Compound	Space group	System	Method	Remark	Result
chalcopyrite AIS	-	self-trapped hole (STH)	r2SCAN meta-GGA	no self-trapped carrier was found	self-trapping energy E$_{ST}$ 0.00 eV
C$_{10}$H$_{18}$N$_{2}$O$_{8}$Zn	P2$_{1}$/c, no. 14	excess electron self-trapped as a small polaron	r2SCAN+rVV10	-	self-trapping energy E$_{ST}$ 1.01 eV; energy level below the conduction band minimum 2.40 eV; lattice deformation energy 1.39 eV
wurtzite zinc telluride	P6$_{3}$mc, no. 186	self-trapped hole (STH)	r2SCAN+rVV10	no self-trapped carrier was found	self-trapping energy E$_{ST}$ 0.00 eV
Ag$_{2}$GaInS$_{4}$	I$\bar{4}$, no. 82	self-trapped hole (STH)	r2SCAN meta-GGA	no self-trapped carrier was found	self-trapping energy E$_{ST}$ 0.00 eV
GeS$_{2}$ (germanium(IV) sulfide)	P4$_{2}$/nmc, no. 137	self-trapped hole (STH)	r2SCAN+rVV10	no self-trapped carrier was found	self-trapping energy E$_{ST}$ 0.00 eV
cubic BAs	F-43m	self-trapped hole	r2SCAN meta-GGA	no self-trapped carrier was found	self-trapping energy E$_{ST}$ 0.00 eV
MgSnN2	Pna21	self-trapped hole	r2SCAN meta-GGA	no self-trapped carrier was found	self-trapping energy E$_{ST}$ 0.00 eV
SrS$_{2}$ (strontium disulfide)	I4/mcm, no. 140	excess electron self-trapped as a small polaron	r2SCAN meta-GGA	-	self-trapping energy E$_{ST}$ 0.83 eV; energy level below the conduction band minimum 2.07 eV; lattice deformation energy 1.24 eV; barrier height for site-to-site hopping 0.61 eV
ferroelectric barium monoaluminate	-	self-trapped hole (STH)	r2SCAN meta-GGA	-	self-trapping energy E$_{ST}$ 0.84 eV; height of the level above the top of the valence band 2.19 eV; lattice deformation energy 1.35 eV
ordered ZnSe$_{0.5}$S$_{0.5}$	P3m1, no. 156	self-trapped hole (STH)	r2SCAN meta-GGA	no self-trapped carrier was found	self-trapping energy E$_{ST}$ 0.00 eV
Ca$_{3}$S$_{2}$Se	P$\bar{3}$m1, no. 164	excess electron self-trapped as a small polaron	r2SCAN meta-GGA	no self-trapped carrier was found	self-trapping energy E$_{ST}$ 0.00 eV
PbFCl-type yttrium sulfide fluoride	-	excess electron self-trapped as a small polaron	r2SCAN meta-GGA	no self-trapped carrier was found	self-trapping energy E$_{ST}$ 0.00 eV